First-principles data

Q: What does r²SCAN give for hexagonal HfZn₂ [P6/mmm]?
A: The D_calc is 10.38 g/cm³, the mean nearest-neighbour distance is 2.616 Å, the lattice parameter a is 4.268 Å, the c-axis lattice parameter is 3.137 Å and the mean distance between the zinc site and the 3 closest atoms is 2.464 Å.

Q: What does HSE give for tetragonal MgZnSn₂As₄ [I-4] (ε_biax = -1% in the (100) plane)?
A: The theoretical direct gap Eg,dir is 0.961 eV, the strain energy Es is 1.400 meV/atom and the average in-plane stress (tensile positive) is -0.836 GPa.

Task: estimate the LDA result for tetragonal Cd₄SnSe₅ [I4/mmm].
Answer: theoretical E_gap 0.0 eV

Task: estimate the GGA-PBEsol result for tetragonal AlB₂N₂P [I-4m2] (uniaxial strain ∥ [001]: +1.5%).
Answer: V/N 9 Å³/atom

Q: What does EAM (force field) give for orthorhombic Ag₈CuNi [Cmmm] (ε_biax = -1.5% in the (001) plane) (remark: without LO-TO splitting)?
A: The highest phonon wavenumber at q = 0 (without LO–TO splitting) is 202 cm-1.

Task: estimate the r²SCAN result for cubic Pt₄Al₃GaGe₄ [P-43m].
Answer: highest zone-center phonon frequency of the computed cell 270.1 cm-1 and mixing energy relative to PtGaGe and PtAlGe in the F-43m structure -0.966 meV/atom

Q: What does GFN1-xTB (tight binding) give for TiO [P-62m] (+4.5% biaxial strain in the (0001) plane, other dimensions held)?
A: The density of states within about 0.2 eV of the Fermi energy is 1.159 states/eV per atom, the strain energy Es is 47.30 meV/atom and the average in-plane stress (tensile positive) is 13.97 GPa.

Q: What does optB88-vdW give for PdSnSeS2 [C2/m]?
A: The E_f is -0.4 eV/atom.